C10H4F3NO2S [P2_1/c, monoclinic], at 4 GPa / r2SCAN+D3(BJ) (remark: doubtful) / hole eff. mass (directional harmonic avg.) 4.122 m0
Ca4GaTaO8 [Cmmm, orthorhombic] / GGA-PBEsol (remark: doubtful) / hole eff. mass (directional harmonic avg.) 1.429 m0